First-principles data

Formula & System & Functional & Remark & Result \\
\hline
a 5-atom Mg cluster on Ti(0001) & lowest flat-lying form & DFT (PBEsol) & the program warned about an electronic state; the slab's magnetism may be an artefact & r_min(Mg-Mg) within the cluster 3.19 angstrom; shortest bond length to surface Ti 2.67 angstrom; total Hirshfeld spin moment of the cluster 0.0 μB; adhesion energy relative to the free cluster frozen in its supported geometry (positive = bound) 9.31 eV \\
a 2-atom Mg cluster on monolayer 1T-PtSe2 & lowest heaped or upright form & r²SCAN+rVV10 & - & r_min(Mg-Mg) within the cluster 3.00 angstrom; shortest bond length to surface Se 2.66 angstrom; Bader net charge on the supported cluster (positive = electron-deficient) 1.24 e; total Hirshfeld spin moment of the cluster 0.4 μB; adhesion energy relative to the free cluster frozen in its supported geometry (positive = bound) 1.51 eV \\
Mg_3 cluster adsorbed on Mo(110) & lowest-energy structure lying parallel to the surface & r²SCAN+rVV10 & - & r_min(Mg-Mg) within the cluster 3.21 angstrom; shortest bond length to surface Mo 2.75 angstrom; Bader net charge on the supported cluster (positive = electron-deficient) 3.24 e; total Hirshfeld spin moment of the cluster 0.0 μB; adhesion energy relative to the free cluster frozen in its supported geometry (positive = bound) 6.87 eV \\
Mg_6 cluster adsorbed on Al(111) & energetically preferred 3D or upright adsorption geometry & r²SCAN+rVV10 & - & r_min(Mg-Mg) within the cluster 2.94 angstrom; shortest bond length to surface Al 2.78 angstrom; total Hirshfeld spin moment of the cluster 0.0 μB; adhesion energy relative to the free cluster frozen in its supported geometry (positive = bound) 6.91 eV \\
cluster of 6 Mg atoms on α-cristobalite SiO2(101) terminated by 2.4 OSi(CH3)3 and 2.4 OH groups per square nanometer & energetically preferred 3D or upright adsorption geometry & r²SCAN+rVV10 & may include a change of the surface itself; an atom lies within the surface & r_min(Mg-Mg) within the cluster 2.89 angstrom; shortest bond length to surface O 2.13 angstrom; total Hirshfeld spin moment of the cluster 0.2 μB; adhesion energy relative to the free cluster frozen in its supported geometry (positive = bound) 0.94 eV \\
Mg_4 cluster adsorbed on Ag(111) & lowest-energy structure lying parallel to the surface & r²SCAN+rVV10 & - & r_min(Mg-Mg) within the cluster 3.09 angstrom; shortest bond length to surface Ag 2.66 angstrom; Bader net charge on the supported cluster (positive = electron-deficient) 3.54 e; total Hirshfeld spin moment of the cluster 0.0 μB; adhesion energy relative to the free cluster frozen in its supported geometry (positive = bound) 5.82 eV \\
Mg_6 on hydroxylated monoclinic HfO2(-111), terminal OH density 2.3 nm⁻², bridging OH density 2.3 nm⁻² & energetically preferred 3D or upright adsorption geometry & r²SCAN+rVV10 & the program warned about an electronic state & r_min(Mg-Mg) within the cluster 2.91 angstrom; shortest bond length to surface O 1.98 angstrom; total Hirshfeld spin moment of the cluster 1.0 μB; adhesion energy relative to the free cluster frozen in its supported geometry (positive = bound) 5.62 eV \\